We ran LAK on r2SCAN geometries on an O atom (bonded to 2 In, 1 Ga and 1 Zn; 3.57 Å from the defect) at an O vacancy holding two H (charge +2; as one H on metal and a hydroxyl; the missing O was bonded to 1 In, 1 Ga and 2 Zn; nearest metals Ga at 1.8 Å, Zn at 2.1 Å, In at 2.3 Å, Zn at 2.5 Å and Zn at 3.3 Å) in InGaZnO4 (amorphous, quench rate = 270 K/ps) (remark: such values missed their lab check; a learned potential made the glass) and found that its electric quadrupole coupling constant C_Q of the O-17 nucleus is 2.28 MHz.